Computed values

Within HSE, the (110) surface of AuGa3Sc4 (No. 123) (11.8-Å-thick slab) is found to have a work function of 4.03 eV.
A neutral Mg-on-Sn antisite (site 2 of 2) in MgSnSb (P1) (24-atom cell, from the pure elements) was studied in r²SCAN (remark: doubtful), where its formation energy equals 0.28 eV.
Within r2SCAN+rVV10, C2Cr4LaLu3Si4 (No. 38) is found to have a density of states within about 0.4 eV of the Fermi level of 0.689 states/eV per atom and an energy of mixing from La2Cr2CSi2 and Lu2Cr2CSi2 in the I4/mmm structure of 34.85 meV/atom.
Within GGA-PBEsol, the (100) surface of HgSTe4Zn4 (No. 44) (4.3-Å-thick slab) is found to have an ionization energy of 5.44 eV.
The (010) surface of Cd2HgSe2Te (No. 8) (11.0-Å-thick slab) was studied in SG4, where its electron affinity equals 4.33 eV.
The (100) surface of CV3 (No. 62) (8.2-Å-thick slab) was studied in LDA (remark: doubtful: it includes the strain energy of another functional's geometry), where its surface energy equals 3.89 J/m².
Within LDA, AgCl2Cs (No. 129) is found to have a formation energy of -1.49 eV per atom.
BCPdY (No. 129) was studied in r²SCAN, where its density of states within about 0.2 eV of the Fermi level equals 0.191 states/eV per atom.
MoP2V (No. 164) was studied in r²SCAN, where its volume equals 13.8 Å³ per atom.
The (11-20) surface of AuBa2N (No. 160) (7.9-Å-thick slab) was studied in GGA-PBEsol, where its surface energy equals 0.35 J/m².
Within PBEsol+D3, a 2D sheet of AlInS2Se (No. 36) (2-layer stack) is found to have an electron affinity of 4.69 eV.
The neutral point defect Vac_Fe in CuFePt6 (No. 225) (32-atom supercell, referenced to the pure elements) was studied in GGA-PBEsol (remark: not the ground state), where its formation energy equals 1.49 eV.